First-principles data

When Ge (Fd-3m) doped with 1.85 at.% substitutional As (8.1×10²⁰ cm⁻³) (neutral dopants in a periodic supercell, undoped r2SCAN lattice parameters, without SOC, CBM taken at L) is calculated with r2SCAN (remark: not checked against measurements), the εF − εc for rigid undoped-host bands at matched electron concentration is 0.436 eV and the Fermi-level density of states N(EF) for the same number of electrons in rigid host bands is 5e+21 per eV per cm³.
We ran TASK on r2SCAN geometries on InGaZnO4 (R3m) with Ge on 6.25% of the Ga sites (7.7×10²⁰ cm⁻³) (crystal with Ga and Zn in separate layers, periodic array of neutral dopants, at the undoped r2SCAN lattice, no spin-orbit coupling) (remark: not checked against measurements) and found that its EF − EC (undoped host with the same number of electrons in jellium) is 0.925 eV.
When In2O3 (cubic, Ia-3) with 6.25% W occupancy of the In sublattice (1.9×10²¹ cm⁻³) (periodic neutral impurity centers of point group 2, first coordination shell of 6 O, pristine r2SCAN lattice vectors, non-SOC calculation) is calculated with HSE06 on r2SCAN geometries (remark: not checked against measurements; another form is close in energy, and other methods may prefer it), the εF − εc for rigid undoped-host bands at matched electron concentration is 1.708 eV and the Fermi-level density of states N(EF) for the same number of electrons in rigid host bands is 2.3e+21 per eV per cm³.
We ran r2SCAN on Sn-doped InGaZnO4 (R3m, 25% of Ga sites substituted, 3.1×10²¹ cm⁻³) (crystalline, Ga and Zn in distinct layers, ordered neutral dopants, lattice constants fixed at pristine r2SCAN values, SOC neglected) (remark: not checked against measurements; the Fermi level is uncertain) and found that its Fermi energy measured from the bottom of the conduction band is 1.861 eV.
When InGaZnO4 (space group R3m) with 6.25% Ta substitution on the In sublattice (7.7×10²⁰ cm⁻³) (crystalline, Ga and Zn in distinct layers, ordered neutral dopants, lattice constants fixed at pristine r2SCAN values, SOC neglected) is calculated with r2SCAN (remark: not checked against measurements; the Fermi level is uncertain), the Fermi energy measured from the bottom of the conduction band is 1.374 eV.
We ran HSE06 on r2SCAN geometries on H-doped InGaZnO4 (R3m, 6.25% of O sites substituted, 3.1×10²¹ cm⁻³) (crystal with Ga and Zn in separate layers, periodic array of neutral dopants, site beside 1 Ga and 3 Zn, at the undoped r2SCAN lattice, no spin-orbit coupling) (remark: not checked against measurements; the Fermi level is uncertain) and found that its Fermi energy measured from the bottom of the conduction band is 1.552 eV.
We ran HSE06 on r2SCAN geometries on Te-substituted 3C-SiC (F-43m) at a doping level of 3.0×10²¹ atoms/cm³ (6.25% of Si lattice positions) (periodic dopants in charge state q = 0, undoped lattice parameters from r2SCAN, w/o SOC) (remark: not checked against measurements; the Fermi level is uncertain) and found that its Fermi energy measured from the bottom of the conduction band is 1.423 eV.
When As-substituted SnO2 (P42/mnm, Sn-site dopant fraction x = 6.25%, N_As = 1.7×10²¹ cm⁻³) (periodic dopants in charge state q = 0, undoped lattice parameters from r2SCAN, w/o SOC) is calculated with HSE06 on r2SCAN geometries (remark: not checked against measurements), the εF − εc for rigid undoped-host bands at matched electron concentration is 1.620 eV and the Fermi-level density of states N(EF) for the same number of electrons in rigid host bands is 2.1e+21 per eV per cm³.
When heavily germanium-doped β-Ga2O3 (C2/m) with dopants occupying 8.33% of the gallium sites (3.2×10²¹ atoms/cm³) (ordered neutral dopants, site CN = 4 (O neighbors), undoped-host lattice (r2SCAN), site sym. m, w/o SOC) is calculated with r2SCAN (remark: not checked against measurements; another form is close in energy, and other methods may prefer it), the εF − εc for rigid undoped-host bands at matched electron concentration is 1.895 eV and the Fermi-level density of states N(EF) for the same number of electrons in rigid host bands is 3.6e+21 per eV per cm³.
We ran TASK on r2SCAN geometries on Te-doped GaN (P63mc, 2.78% of N sites substituted, 1.2×10²¹ cm⁻³) (periodic dopants in charge state q = 0, undoped lattice parameters from r2SCAN, w/o SOC) (remark: not checked against measurements) and found that its EF − EC (undoped host with the same number of electrons in jellium) is 1.334 eV.
When Ge-doped InGaZnO4 (R3m, 11.1% of In sites substituted, 1.4×10²¹ cm⁻³) (crystalline, Ga and Zn in distinct layers, ordered neutral dopants, lattice constants fixed at pristine r2SCAN values, SOC neglected) is calculated with TASK on r2SCAN geometries (remark: not checked against measurements), the εF − εc for rigid undoped-host bands at matched electron concentration is 1.249 eV and the Fermi-level density of states N(EF) for the same number of electrons in rigid host bands is 2.1e+21 per eV per cm³.
When W-substituted In2O3 (Ia-3, 3.12% of In atoms replaced, dopant density 9.5×10²⁰ cm⁻³) (periodic neutral impurity centers of point group 2, first coordination shell of 6 O, pristine r2SCAN lattice vectors, non-SOC calculation) is calculated with TASK on r2SCAN geometries (remark: not checked against measurements; another form is close in energy, and other methods may prefer it), the Fermi energy measured from the bottom of the conduction band is 1.093 eV.
When InGaZnO4 (R3m) with Hf on 11.1% of the Zn sites (1.4×10²¹ cm⁻³) (crystal with Ga and Zn in separate layers, periodic array of neutral dopants, at the undoped r2SCAN lattice, no spin-orbit coupling) is calculated with r2SCAN (remark: not checked against measurements), the EF − EC (undoped host with the same number of electrons in jellium) is 1.888 eV.
When Al-doped ZnO (P63mc, 6.25% of Zn sites substituted, 2.6×10²¹ cm⁻³) (periodic dopants in charge state q = 0, undoped lattice parameters from r2SCAN, w/o SOC) is calculated with r2SCAN (remark: not checked against measurements), the Fermi energy measured from the bottom of the conduction band is 1.734 eV.
When 4H-SiC (P63mc) with P on 6.25% of the Si sites (3.0×10²¹ cm⁻³) (periodic array of neutral dopants, site beside 4 C (quasi-cubic), at the undoped r2SCAN lattice, site symmetry 3m, no spin-orbit coupling) is calculated with HSE06 on r2SCAN geometries (remark: not checked against measurements; another form is close in energy, and other methods may prefer it; the Fermi level is uncertain), the Fermi energy measured from the bottom of the conduction band is 0.421 eV.
When Ge-substituted In2O3 (Ia-3, 3.12% of In atoms replaced, dopant density 9.5×10²⁰ cm⁻³) (periodic neutral impurity centers of point group -3, first coordination shell of 6 O, pristine r2SCAN lattice vectors, non-SOC calculation) is calculated with HSE06 on r2SCAN geometries (remark: not checked against measurements; another form is close in energy, and other methods may prefer it), the εF − εc for rigid undoped-host bands at matched electron concentration is 1.201 eV and the Fermi-level density of states N(EF) for the same number of electrons in rigid host bands is 1.5e+21 per eV per cm³.
We ran LAK on r2SCAN geometries on Br-substituted SnO2 (P42/mnm, O-site dopant fraction x = 3.12%, N_Br = 1.7×10²¹ cm⁻³) (periodic array of neutral dopants, at the undoped r2SCAN lattice, site symmetry m, no spin-orbit coupling) (remark: not checked against measurements; another form is close in energy, and other methods may prefer it) and found that its εF − εc for rigid undoped-host bands at matched electron concentration is 1.537 eV and its Fermi-level density of states N(EF) for the same number of electrons in rigid host bands is 2.3e+21 per eV per cm³.
When InGaZnO4 (R3m) with Si on 6.25% of the Zn sites (7.7×10²⁰ cm⁻³) (crystal with Ga and Zn in separate layers, periodic array of neutral dopants, at the undoped r2SCAN lattice, site symmetry m, no spin-orbit coupling) is calculated with r2SCAN (remark: not checked against measurements), the Fermi energy measured from the bottom of the conduction band is 1.409 eV.
We ran r2SCAN on Ge (Fd-3m) doped with 1.85 at.% substitutional P (8.1×10²⁰ cm⁻³) (neutral dopants in a periodic supercell, undoped r2SCAN lattice parameters, without SOC, CBM taken at L) (remark: not checked against measurements; the sampled k-points may miss some valleys) and found that its EF − EC (undoped host with the same number of electrons in jellium) is 0.432 eV.
We ran HSE06 on r2SCAN geometries on Ge-doped InGaZnO4 (R3m, 11.1% of Ga sites substituted, 1.4×10²¹ cm⁻³) (crystalline, Ga and Zn in distinct layers, ordered neutral dopants, lattice constants fixed at pristine r2SCAN values, SOC neglected) (remark: not checked against measurements) and found that its Fermi energy measured from the bottom of the conduction band is 1.373 eV.
When In2O3 (cubic, Ia-3) with 6.25% Si occupancy of the In sublattice (1.9×10²¹ cm⁻³) (periodic neutral impurity centers of point group -3, first coordination shell of 6 O, pristine r2SCAN lattice vectors, non-SOC calculation) is calculated with TASK on r2SCAN geometries (remark: not checked against measurements; another form is close in energy, and other methods may prefer it), the εF − εc for rigid undoped-host bands at matched electron concentration is 1.593 eV and the Fermi-level density of states N(EF) for the same number of electrons in rigid host bands is 2.4e+21 per eV per cm³.
When SnO2 (P42/mnm) with F on 3.12% of the O sites (1.7×10²¹ cm⁻³) (periodic array of neutral dopants, at the undoped r2SCAN lattice, no spin-orbit coupling) is calculated with TASK on r2SCAN geometries (remark: not checked against measurements), the EF − EC (undoped host with the same number of electrons in jellium) is 1.505 eV.
We ran r2SCAN on InP (space group F-43m) doped with 6.1×10²⁰ cm⁻³ Si occupying 3.12% of the In sublattice (neutral dopants in a periodic supercell, lattice constants fixed at the undoped r2SCAN+rVV10 values, without SOC) (remark: not checked against measurements; the Fermi level is uncertain; the sampled k-points may miss some valleys) and found that its Fermi energy measured from the bottom of the conduction band is 0.935 eV.
We ran LAK on r2SCAN geometries on Nb-substituted In2O3 (Ia-3, 3.12% of In atoms replaced, dopant density 9.5×10²⁰ cm⁻³) (periodic neutral impurity centers of point group 2, first coordination shell of 6 O, pristine r2SCAN lattice vectors, non-SOC calculation) (remark: not checked against measurements; another form is close in energy, and other methods may prefer it) and found that its EF − EC (undoped host with the same number of electrons in jellium) is 1.660 eV.